Simulation summary

PBEsol on HSE06 geometries gives Rh on Mg's site in MgO (space group Fm-3m) (charge 0, spin 1/2, about D4h symmetry) an integrated spin density summed over all Mg sites of 0.02 electrons, an integrated spin density summed over all O sites of 0.26 electrons and an integrated spin density summed over all Rh sites of 0.72 electrons.